Simulation summary

* Al on Ga's site with added F near the interface of amorphous SiO2 on amorphous InGaZnO4 (model 2), at a depth of 2.3 Å in amorphous InGaZnO4 from interface 1: TASK (remark: one site in one model; a metastable level in HSE06; the glass itself may hold the carrier; the passivant doesn't stay bonded at the defect; includes a wider rearrangement of the stack; its depth differs with its charge; the same calculation in HSE06 missed its lab check) transition level above valence band of amorphous InGaZnO4 (+1/0) 0.85 eV
* V_O near the a-Al2O3/a-InGaZnO4 interface, mixed In/Zn coordination (2 In, 2 Zn), 1.6 Å inside a-InGaZnO4 from interface 2: HSE06 (remark: one site in one model; one charge is only metastable; the glass itself may hold the carrier; includes a wider rearrangement of the stack; not converged with the cell's size; a lower structure may be missing; this method missed its lab check) transition level above valence band of amorphous InGaZnO4 (+2/+1) 3.30 eV, transition level below conduction band of amorphous InGaZnO4 (+2/+1) -0.67 eV, transition level above valence band of amorphous Al2O3 (+2/+1) 3.18 eV, transition level below conduction band of amorphous Al2O3 (+2/+1) 2.26 eV, transition level above valence band of amorphous InGaZnO4 (+2/0) 2.76 eV, transition level below conduction band of amorphous InGaZnO4 (+2/0) -0.14 eV